| Formula | System | Functional | Remark | Result |
|---|---|---|---|---|
| amorphous Ga2O3 | O atom (bonded to 3 Ga; 3.36 Å from the defect) at interstitial H (charge +1; as a hydroxyl; nearest metals Ga at 2.5 Å, Ga at 2.5 Å, Ga at 2.8 Å, Ga at 2.9 Å and Ga at 3.2 Å) | DFT-r2SCAN | not checked against measurements; a learned potential made the glass; includes a lasting rearrangement of the glass; without the cell's charged background, about 0.2 eV higher per unit of positive charge; with the core hole its sign may differ | ΔE_B(O 1s, initial state) with respect to the pristine-film O average 0.61 eV; O 1s binding energy shift in the initial-state approximation, relative to the same atom without the defect 0.10 eV |
| dimerized Ge(100)-(2×1) with one terminal Ge-Br bond per dimer atom | etch step (*Ge)2GeBr2 + HCl(g) → (*Ge)GeBr2Cl + *GeH (HCl breaking the Ge-Ge back bond; once the site has reacted with 1 Br2), 1.28 nm² surface cell | transition-state theory on HSE06-D3(BJ)//r2SCAN+rVV10 | r2SCAN+rVV10 missed its lab check on barriers; includes the strain of a crowded layer; one ligand starts as a bridge to another atom; other bonds change too | log₁₀[r(1 Torr, 25 °C)/s⁻¹] for reaction from the gas phase (r per free site) -15.4; log₁₀[r(1 Torr, 250 °C)/s⁻¹] for reaction from the gas phase (r per free site) -7.5; log₁₀[r(1 Torr, 600 °C)/s⁻¹] for reaction from the gas phase (r per free site) -3.1 |
| reaction cyclo[CH2CH2CH2CHCH2CH2CHCH]* → cod* + H* on Al/Cu-terminated η2-CuAl(001) (axes b < c < a) | cod: 1,5-cyclooctadiene | rev-vdW-DF2 | this method missed its lab check | barrier height from the adsorbed reactant to the transition state 1.51 eV |
| A-type La2O3 | pair made of a H interstitial and a Sr dopant on a La site, charge 0, C1 symmetry, local vibrational mode: the 2nd highest of 3, a bend or wag of H across its bond to O | DFT-r2SCAN | - | Δω_harm (H→D at the defect) -325.0 1/cm; H/D wavenumber ratio in the harmonic approximation on deuteration of the defect 1.404 |
| a-In2O3 | O atom (neighbours In at 2.08 Å (which has 5 O), In at 2.16 Å (5 O), In at 2.23 Å (5 O), In at 2.24 Å (4 O); 2.61 Å from the defect) at an O vacancy (charge 0; the missing O was bonded to 4 In; nearest metals In at 1.7 Å, In at 2.0 Å, In at 2.3 Å, In at 2.7 Å and In at 3.4 Å) | LAK ΔSCF on r2SCAN geometries | not checked against measurements; a learned potential made the glass | O 1s core-level shift (CLS) from the mean O binding energy in the pristine film 0.53 eV |
| NH2O⁻-induced Si–Si cleavage of SiH(SiH3)F-SiH3 in water (cluster model for Si) | 3 additional explicit waters, etchant concentration 1 mol/L, associative mechanism, alternative to the lowest-energy path located | LC-ωPBE-D3(BJ)/SMD//B3LYP-D4 | this method missed its lab check; rough, as a constrained structure stands in for a saddle | Gibbs free energy of activation ΔG‡ at 25 °C for the greatest climb from the reactants or any previously reached minimum 75.4 kJ/mol |
| bare (100) facet of MgO | band of the C-H stretch of CH3 bonded to N (the 3rd highest in wavenumber of 3 such; 2 modes per cell) at the reacting site after the step SiMe3(NMe2) → SiMe3* + NMe2*, cell area 1.4 nm² | HSE06-D3(BJ) | such values missed their lab check in r2SCAN+rVV10; the product may have lower forms | intensity-weighted band center in the harmonic approximation 2759 1/cm |
| single adatom of Cr at a step of type A (square microfacet) on Pd(111) | - | transition-state theory on RPBE with PBEsol's prefactor | the same calculation in r2SCAN+rVV10 missed its lab check on barriers; the slab's magnetism may be an artefact | ledge-diffusion hop rate per path along the step bottom at 25 °C 160000 s⁻¹; ledge-diffusion hop rate per path along the step bottom at 100 °C 5.2e+06 s⁻¹; ledge-diffusion hop rate per path along the step bottom at 250 °C 2.7e+08 s⁻¹; ledge-diffusion hop rate per path along the step bottom at 400 °C 2.4e+09 s⁻¹ |